{"compound": "C_i near the SiO2/4H-SiC(1-100) interface", "system": "0.2 Å into the 4H-SiC from interface 1, bonded to 1 C + 1 O at charge +2, bonded to 1 C + 1 O + 1 Si at charge -4", "method": "HISS", "remark": "one site in one model; shallow levels aren't counted; includes a wider rearrangement of the stack; probably a metastable form; its depth differs with its charge", "q(EF = E_VBM), 4H-SiC [e]": 2, "stable defect charge in the n-type limit (EF = E_CBM) of 4H-SiC [e]": -3}
{"compound": "threefold-coordinated Si atom with one dangling bond and three C neighbours, near the interface between Al2O3 and 4H-SiC(0001)", "system": "0.9 Å deep in 4H-SiC, interface 1, Si-face (0001) 4H-SiC/Al2O3", "method": "TASK", "remark": "one site in one model; shallow levels aren't counted", "q(EF = E_VBM), 4H-SiC [e]": 1, "stable defect charge in the n-type limit (EF = E_CBM) of 4H-SiC [e]": -1}